- CoSn2 on AlGaN2(10-10): r2SCAN with HSE06 band edges (remark: this method failed its lab check) Schottky barrier to the conduction band 1.98 eV, Schottky barrier to the valence band 2.20 eV
- CuZn(110)/BaF2(111) stack: r2SCAN+rVV10 with HSE06 band edges Schottky barrier to the conduction band 3.52 eV
- LaSi2–BeTe(001) interface: r2SCAN with HSE06 band edges (remark: this method failed a lab check: a barrier's change between two contacts on one III–V crystal; this method failed a lab check: a barrier's change between two nitrides or other such compounds on Si or Ge) Schottky barrier to the conduction band 1.42 eV, Schottky barrier to the valence band 0.98 eV
- TiSi–CdZnTe2(001) interface: r2SCAN with HSE06 band edges (remark: this method failed a lab check: a barrier's change between two contacts on one III–V crystal; this method failed a lab check: a barrier's change between two nitrides or other such compounds on Si or Ge) Schottky barrier to the conduction band 0.81 eV, Schottky barrier to the valence band 0.67 eV
- ScRh–InGaP2(001) interface: r2SCAN with HSE06 band edges (remark: this method failed its lab check) Schottky barrier to the conduction band 0.58 eV, Schottky barrier to the valence band 1.15 eV
- film of HfN(100) [Fm-3m] on CaCl2(100) [Pnnm]: r2SCAN+rVV10 with HSE06 band edges (remark: this method failed a lab check: a barrier's change between two metals on one substrate) Schottky barrier to the conduction band 1.88 eV, Schottky barrier to the valence band 5.17 eV
- Y2C on F-terminated diamond(111): r2SCAN with HSE06 band edges (remark: this method failed its lab check) Schottky barrier to the conduction band 1.36 eV, Schottky barrier to the valence band 3.93 eV
- amorphous Hf0.8Al0.2O1.9/3C-SiC heterojunction: r2SCAN with hybrid band edges (remark: a learned potential made the glass; this method failed its lab check) conduction-band edge of Hf0.8Al0.2O1.9 above that of 3C-SiC 2.66 eV, valence-band edge of 3C-SiC above that of Hf0.8Al0.2O1.9 1.508 eV
- Sc3RuC4 on ZnO(000-1): r2SCAN with HSE06 band edges (remark: this method failed its lab check) Schottky barrier to the conduction band -0.37 eV, Schottky barrier to the valence band 2.87 eV
- F_O substitutional defect at the interface between Pt(110) and β-Ga2O3(100), incorporated dose: 1.89x10^14 at/cm2: r²SCAN (remark: a lone dopant may differ; an idealized interface; this method failed its lab check on Si and Ge) electron Schottky barrier height 0.35 eV, p-type Schottky barrier height 2.67 eV
- interstitial Cl at the PtSi(001)/Si(001) interface, incorporated dose: 0.84x10^14 at/cm2: HSE (remark: another sort of site lies lower; an idealized interface; the same calculation in r2SCAN failed its lab check) electron Schottky barrier height 0.89 eV, p-type Schottky barrier height 0.26 eV
- Pm-3m LaPb3(110) on Pnma LaYO3(100): r2SCAN+rVV10 with HSE06 band edges (remark: this method failed a lab check: a barrier's change between two metals on one substrate) Schottky barrier to the conduction band 2.34 eV, Schottky barrier to the valence band 4.01 eV
- film of MgAu(110) [Pm-3m] on BAs(110) [F-43m]: r2SCAN+rVV10 with HSE06 band edges (remark: this method failed a lab check: a barrier's change between two metals on one substrate) Schottky barrier to the conduction band 1.50 eV, Schottky barrier to the valence band 0.25 eV
- film of LiZn(100) [Fd-3m] on InGaSb2(100) [P-4m2] [zincblende (110)]: r2SCAN+rVV10 with HSE06 band edges (remark: this method failed a lab check: a barrier's change between two metals on one substrate) Schottky barrier to the conduction band -0.08 eV, Schottky barrier to the valence band 0.20 eV
- Ni2Si–GaAs(110) interface: r2SCAN with HSE06 band edges (remark: this method failed a lab check: a barrier's change between two contacts on one III–V crystal; this method failed a lab check: a barrier's change between two nitrides or other such compounds on Si or Ge) Schottky barrier to the conduction band 0.57 eV, Schottky barrier to the valence band 0.65 eV
- Ni(111)/MgO(001) stack: r2SCAN+rVV10 with HSE06 band edges Schottky barrier to the conduction band 3.24 eV